DFT results

Tersoff (force field) gives ZnO (F-43m) (-2.4% uniaxial strain along [110]) a lowest optical phonon at the zone centre (negative if imaginary) of 644.0 cm⁻¹.

r²SCAN+D3(BJ) predicts that LuScCu2O4 (P-3m1, No. 164) has a static dielectric constant of 11.9.

r2SCAN meta-GGA gives MoPt4 (I4/m, No. 87) ((001) in-plane biaxial strain of +1%) (remark: without LO-TO splitting) a highest zone-center phonon frequency of 167 cm-1.

r²SCAN+D3(BJ) predicts that C2ClNO (P-1, No. 2) (at 3 GPa) has a longest distance from Cl to its first shell of neighbours of 1.721 Å and a change in volume of -17.78 %.

DFT (PBEsol) gives zincblende MgSe ((111) in-plane biaxial strain of -1.2%) a mean electronic relative permittivity of 4.734, a long-wavelength refractive index (mean over directions) of 2.176 and a birefringence (extraordinary less ordinary index) of 0.004. Measurements on unstrained MgSe (rock salt, Fm-3m) find a refractive index of 2.44 (at 589 nm). Measurements on unstrained MgSe (rock-salt, Fm-3m) find an electronic permittivity of 5.95.

DFT (PBEsol) predicts that In4BSb5 (Imm2, No. 44) has a bulk modulus of 48 GPa.

HSE06 hybrid DFT predicts that NbZn (P4/mmm, No. 123) has a density of states within about 0.2 eV of the Fermi level of 0.345 states/eV per atom, a mean Fermi velocity of 7.760 10⁵ m/s, a shear modulus (Hill average) of 76.09 GPa, a Young's modulus (Hill average) of 195.5 GPa, an elastic constant C11 of 269.2 GPa and an elastic constant C12 of 86.54 GPa.

r2SCAN meta-GGA predicts that Pb2CuO2F2 (I4/mmm, No. 139) has a volume of 14.6 Å³/atom.

HSE06+BSE predicts that SrSO4 (I41/amd, No. 141) (in the CaSO4 lattice) has a binding energy of the lowest direct exciton of 1.174 eV and a refractive index at 589 nm with excitons of 1.730. Experiment gives unstrained SrSO4 (celestite, Pnma) a refractive index of 1.63 (at 589 nm).

Hartree-Fock+SOC gives ordered Ga0.5Al0.5BAs2 (Amm2, No. 38) a volume of 18.7 Å³/atom.

PET-OMAD-S (machine-learned potential) gives Be2ZnCdSe4 (I-4) a formation energy of -0.69 eV/atom.

DFT (PBEsol) gives Zr4Ga2CN (P-3m1, No. 164) (remark: without LO-TO splitting) a highest zone-center phonon frequency of 589 cm-1.

DD-r²SCANH+SOC gives Hf2GeS4Se2 (Cm) (on the lattice of Hf2ZrS4Se2) a calculated smallest direct gap of 1.338 eV.

DFT (PBEsol) gives Sr3GaPO3 (P63/mmc) a volume of 21.6 Å³/atom.

SCAN0 gives Ga2AlNP2 (I-4m2, No. 119) ((001) in-plane biaxial strain of -3.6%, no out-of-plane cell relaxation) a calculated band gap of 2.30 eV.

DFT (PBEsol) gives Au3SbSe4 (I-42m) (remark: without LO-TO splitting) a highest zone-center phonon frequency of 178 cm-1.